compound	symmetry	system	theory	result	measured
Sr2MgNi3N3	Amm2, orthorhombic	-	r2SCAN meta-GGA	density 4.82 g/cm3; atomisation energy per atom 4.26 eV atom⁻¹	-
NaAcRh4	F-43m, cubic	-	r2SCAN meta-GGA	density 9.92 g/cm3; energy relative to competing phases 55 meV/atom; atomisation energy per atom 4.65 eV atom⁻¹; N(EF) 1.29 per eV per atom	-
Ba2CdGa	Fm-3m, cubic	-	DFT-LDA	density 5.92 g/cm3; N(EF) 0.69 per eV per atom	-
BaAu2In2	Pnma, orthorhombic	-	r2SCAN meta-GGA	density 9.62 g/cm3; energy relative to competing phases -17 meV/atom; atomisation energy per atom 3.39 eV atom⁻¹; N(EF) 0.55 per eV per atom	-
CdThN2	R-3m, rhombohedral	-	r2SCAN meta-GGA	density 7.89 g/cm3; atomisation energy per atom 5.08 eV atom⁻¹	-
LuGaGeO5	Pbam	-	r2SCAN meta-GGA	density 7.72 g/cm3; energy relative to competing phases 3 meV/atom; atomisation energy per atom 5.75 eV atom⁻¹	-
Pb(SCN)Cl	C2/m, monoclinic	-	r2SCAN meta-GGA	density 4.50 g/cm3; atomisation energy per atom 4.25 eV atom⁻¹	-
Na2CaMgF6	P21/c, monoclinic	-	r2SCAN meta-GGA	density 2.96 g/cm3; energy relative to competing phases 41 meV/atom; atomisation energy per atom 4.70 eV atom⁻¹	-
L12 YPd3	Pm-3m, cubic	-	r2SCAN meta-GGA	density 9.87 g/cm3; energy relative to competing phases -109 meV/atom; atomisation energy per atom 4.99 eV atom⁻¹; N(EF) 0.31 per eV per atom	-
LiLaTi2O6	Cmmm, orthorhombic	-	r2SCAN meta-GGA	density 4.77 g/cm3; energy relative to competing phases 46 meV/atom; atomisation energy per atom 6.51 eV atom⁻¹	-
KBaCoH6	F-43m	-	r2SCAN meta-GGA	density 3.36 g/cm3; energy relative to competing phases -49 meV/atom; atomisation energy per atom 2.88 eV atom⁻¹	-
HgIn2S4	Fd-3m, cubic	-	r2SCAN meta-GGA	density 5.66 g/cm3; energy relative to competing phases -27 meV/atom; atomisation energy per atom 3.08 eV atom⁻¹	density = 5.815 g/cm³ (spinel, calculated from lattice parameter, X-ray density)
NaRa3	P63/mmc, hexagonal	-	r2SCAN meta-GGA	density 4.38 g/cm3; atomisation energy per atom 1.31 eV atom⁻¹	-
CsClF	I4/mmm, tetragonal	-	r²SCAN+rVV10	density 3.73 g/cm3; energy relative to competing phases -7 meV/atom; atomisation energy per atom 3.07 eV atom⁻¹	-
NaLi2FeF6	R3, rhombohedral	-	r²SCAN+U	density 3.16 g/cm3; energy relative to competing phases 11 meV/atom	-
KGeBrCl2	P21/m, monoclinic	-	r²SCAN+rVV10	density 3.03 g/cm3; energy relative to competing phases -7 meV/atom; atomisation energy per atom 3.24 eV atom⁻¹	-
Th3Zr3PdSb2	P-62m, hexagonal	-	r2SCAN meta-GGA	density 9.31 g/cm3; energy relative to competing phases 240 meV/atom; atomisation energy per atom 5.36 eV atom⁻¹; N(EF) 0.72 per eV per atom	-
KZnPS4	I-4	-	r²SCAN+rVV10	density 2.66 g/cm3; atomisation energy per atom 3.45 eV atom⁻¹	-
AlAs	-	-	r²SCAN+rVV10	density 3.72 g/cm3; energy relative to competing phases -608 meV/atom; atomisation energy per atom 4.01 eV atom⁻¹	density = 3.79 g/cm³ (298 K), cohesive energy = 3.78 eV per atom
NaBO2	R-3c, rhombohedral	-	r2SCAN meta-GGA	density 2.54 g/cm3; energy relative to competing phases -27 meV/atom; atomisation energy per atom 5.67 eV atom⁻¹	density = 2464 kg/m³ (298 K)
ZrTeI	Pmmn	-	vdW-DF3-opt2	density 6.22 g/cm3; N(EF) 0.495 per eV per atom	-
CsMo3S3	P63/m	-	r²SCAN+rVV10	density 5.24 g/cm3; energy relative to competing phases -64 meV/atom; atomisation energy per atom 4.97 eV atom⁻¹	-
KICl	I4/mmm	-	r²SCAN+rVV10	density 3.10 g/cm3; atomisation energy per atom 2.72 eV atom⁻¹	-
V2MoO8	Pmn21	-	r2SCAN meta-GGA	density 3.74 g/cm3; energy relative to competing phases 50 meV/atom; atomisation energy per atom 5.70 eV atom⁻¹	-
KCaAs	P4/nmm, tetragonal	-	r²SCAN+rVV10	density 2.60 g/cm3; energy relative to competing phases -60 meV/atom; atomisation energy per atom 3.10 eV atom⁻¹	-
SnIF	Pnma, orthorhombic	-	r²SCAN+rVV10	density 5.44 g/cm3; energy relative to competing phases 24 meV/atom; atomisation energy per atom 3.40 eV atom⁻¹	-
SiOSe	Cmc21, orthorhombic	-	r²SCAN+rVV10	density 3.38 g/cm3; energy relative to competing phases 70 meV/atom; atomisation energy per atom 5.17 eV atom⁻¹	-
LaAlH6	R-3, rhombohedral	-	r2SCAN meta-GGA	density 3.71 g/cm3	-
HfCuSn	P63mc, hexagonal	-	r2SCAN meta-GGA	density 10.88 g/cm3; energy relative to competing phases -12 meV/atom; atomisation energy per atom 4.80 eV atom⁻¹; N(EF) 0.33 per eV per atom	-
LuCl3	P63/m, hexagonal	-	r²SCAN+rVV10	density 4.84 g/cm3; energy relative to competing phases 46 meV/atom; atomisation energy per atom 4.71 eV atom⁻¹	LuCl3 (monoclinic, C2/m): density = 3.98 g/cm³ (298 K, X-ray density)
Ca2SiO4	P212121, orthorhombic	non-spin-polarized	r2SCAN meta-GGA	density 3.26 g/cm3; atomisation energy per atom 6.18 eV atom⁻¹	Ca2SiO4 (II, orthorhombic): density = 3.28 g/cm³ (298 K)
ordered Mg0.5Zn0.5MoO4	C2/m, monoclinic	-	r2SCAN meta-GGA	density 4.24 g/cm3; energy relative to competing phases 8 meV/atom; atomisation energy per atom 5.33 eV atom⁻¹	-